DFT results

compound; symmetry; case; theory; work function Φ [eV]
(110)-oriented CsCl-type ScZn surface; -; 11.7-Å-thick slab; HSE06 hybrid DFT; 3.94
(11-20)-oriented Sc4ZnC2Bi surface; P-6m2, no. 187; 8.4-Å-thick slab; r2SCAN meta-GGA; 2.84